Simulation summary

Formula; System; Functional; Remark; Result
the reaction NH3* → NH2* + H* on Mo(110) precovered with 2.9 (CH3)3CN per nm²; 1.75 nm² cell; optB88-vdW//rev-vdW-DF2; the same calculation in rev-vdW-DF2 missed its lab check on clean surfaces' barriers; "intrinsic activation energy of the surface step, from the adsorbed reactant 0.71 eV; transition-state energy relative to the separately adsorbed products 1.70 eV"
Zn(C2H5)F(ads) → Zn(C2H5)(ads) + F(ads) on the Ru(0001) surface; -; optB88-vdW//rev-vdW-DF2; the same calculation in rev-vdW-DF2 missed its lab check; "intrinsic activation energy of the surface step, from the adsorbed reactant 0.10 eV; ETS − E(gas-phase reactant) -1.42 eV"